Computed values

[B2GP-PLYP-D3(BJ)//ωB97X-D3(BJ)] gaseous CoFCl(tmeda)⁺, quintet, cation of: chlorofluoro(tetramethylethylenediamine)cobalt: electronic energy difference (triplet minus quintet) = 0.38 eV